Computed values

PdPt3In4 [Im-3m], -0.75% uniaxial strain along [110]
functional: DFT (PBEsol)
density of states within about 0.2 eV of the Fermi level: 0.348 states/eV per atom
energy relative to the unstrained cell: 0.309 meV/atom
uniaxial stress, positive in tension: -0.655 GPa

Sr2Cu2MgO2Se2 [I4/mmm], at 8 GPa
functional: HSE06 hybrid DFT
change in volume: -8.488 %